Calculated properties

Compound  Case  Functional  Remark  Log10 of the uptake rate on Ru(0001) over that on SiO2 (150 °C)
pair of bare Ru(0001) and, as its reference, amorphous SiO2 with 4.1 OH/nm²  initial uptake of tricarbonyl(trimethylenemethane)ruthenium after the inhibitor (dimethylamino)trimethylsilane (100 Pa; a layer with a one-molecule gap in each cell wherever it stays), precursor supplied at 10 Pa  transition-state theory on r2SCAN+rVV10 (no better than guessing on published processes)  this method missed its lab check on sticking probabilities; first steps on ideal surfaces, not a film's selectivity; one patch of a glass that a learned potential made; the reference surface relaxed to a lower form; the slab has a lower form; this approach missed its lab check on selectivity; uptake on Ru(0001) may be too high; uptake on SiO2 is rough  18.1